Within r²SCAN, Ti$_{3}$ScN$_{4}$ (Pm$\bar{3}$m) is found to have a ΔE$_{f}$ of -1.97 eV per atom.